Calculations on the gas-phase electron-impact dissociative ionization e + CrO(OH) → Cr(OH)⁺ + O + 2e with CCSD(T)//ωB97X-D3(BJ) (remark: not checked against measurements; some of this molecule's thresholds have a large triples correction) yield a thermodynamic threshold energy at 0 K of 13.19 eV.
Calculations on the C₂H₄-loss channel in gas-phase electron ionization of GeH₂(C₂H₄) yielding 2 electrons and GeH₂⁺ as loosely associated fragments with PBE0-D3(BJ)//ωB97X-D3(BJ) (remark: not checked against measurements) yield a thermodynamic threshold energy at 0 K of 9.72 eV.
Calculations on the gas-phase dissociative ionization e⁻ + ClF3 → ClF2⁺ + F + 2 e⁻ with CCSD(T)//ωB97X-D3(BJ) (remark: not checked against measurements) yield a thermodynamic threshold energy at 0 K of 12.67 eV.
Calculations on the reaction CoF(OH)(g) + e⁻ → Co(OH)⁻(g) + F(g) with PBE0-D3(BJ)//ωB97X-D3(BJ) (remark: not checked against measurements) yield a thermodynamic threshold energy at 0 K of 4.11 eV.